Computed values

Formula	Space group	Case	observed	Theory	Result
Cs2Zr11NbTe8 (cesium zirconium niobium telluride)	P4mm, #99	-	-	r2SCAN	formation energy -0.8 eV per atom
cubic perovskite CsCaF3	Pm-3m	-	-	HSE06	computed least direct gap 9.24 eV
La2PtGe (lanthanum platinum germanide)	Amm2, #38	-	-	r2SCAN	magnetic moment 0.0 μB per atom
potassium thioantimonate (K3SbS4)	Cmc21, #36	H_i	-	the study of a defect (r2SCAN+rVV10, against HSE06's band edges)	defect's formation energy in mid-gap, under the growth that favours it 1.44 eV
lithium aluminum disulfide (LiAlS2)	P1, #1	-	-	HSE06	computed least direct gap 4.27 eV
Pt-Bi compound Pt3Bi8	R-3, #148	-	-	a learned potential, which relaxed it where DFT didn't	volume, as a learned potential alone relaxes it 26.62 Å³ per atom; formation energy, as a learned potential alone relaxes it -0.104 eV per atom; energy above rivals, as a learned potential alone relaxes it 61 meV per atom
lead metagermanate (PbGeO3)	P21/c, #14	-	PbGeO3 (phase not stated): optical gap = 3.94 eV (powder, nanostructure, flower-like microstructures of nanorods 100-300 nm wide, optical absorption edge)	HSE06	computed band gap 3.7 eV
Ba-Pd-Bi compound Ba2PdBi	Fm-3m, #225	-	-	r2SCAN+rVV10	density 7.17 g/cm³; energy above competing phases 252 meV/atom; cohesive energy 3.59 eV/atom; states at Fermi level 0.29 per eV per atom
PtGeP	Pbca, #61	-	-	r2SCAN+rVV10	formation energy -0.5 eV per atom
Pt-Zr-In compound Pt2ZrIn	Fm-3m, #225	(111) face	-	r2SCAN	surface energy 1.3 J/m²
MgRhSn	Pnma	(101) surface	-	PET-MAD, on a structure that it relaxed and DFT didn't	adsorption energy of H by a learned potential, which relaxed the structure -0.80 eV; adsorption energy of CO by a learned potential, which relaxed the structure -1.99 eV; adsorption energy of H less that of CO by a learned potential, which relaxed the structure 1.19 eV
EuMgF4 (europium magnesium fluoride)	Cmc21, #36	-	-	r2SCAN	volume 13 Å³ per atom